Calculated properties

Within r²SCAN+rVV10, H-saturated diamond(100)-(2×1) (one H per dimer atom) bearing 4.0 adsorbed HF per nm² (1.01 nm² cell) (remark: a rebuilt layer, which a real surface needn't reach; from a provisional projection) is found to have a mean ICOHP per H-C bond, added H with 1 C neighbors of -9.28 eV and an average covalent bond order ICOBI between H and C for newly added H bonded to 1 C of 0.90.